Calculated properties

With r2SCAN+rVV10, we obtain for a single Co adatom on Al(111) with Ru in a quarter of its top layer (remark: this method missed its lab check on metal adatoms; a lower site may have been missed; the adatom is metastable, as it's lower once it enters or rearranges the surface; functionals disagree on its spin; the added element's arrangement is assumed) an E$_{b}$ of the adatom relative to the free atom (negative = bound) of -2.950 eV. Calculations on an adsorbed Ti monomer on compressively strained Mo(110) (1.5%, biaxial) with DFT-PBEsol (remark: the same calculation in r2SCAN+rVV10 missed its lab check on metal adatoms) yield an E$_{b}$ of the adatom relative to the free atom (negative = bound) of -5.627 eV. Calculations on a single Ru adatom on monolayer WSe2 under 1.5% of biaxial tension with DFT-PBEsol (remark: the same calculation in r2SCAN+rVV10 missed its lab check on metal adatoms) yield an E$_{b}$ of the adatom relative to the free atom (negative = bound) of -3.150 eV. Calculations on a single Co adatom on monolayer 1T-ZrS2 with DFT-PBEsol (remark: the same calculation in r2SCAN+rVV10 missed its lab check on metal adatoms) yield an E$_{b}$ of the adatom relative to the free atom (negative = bound) of -5.167 eV.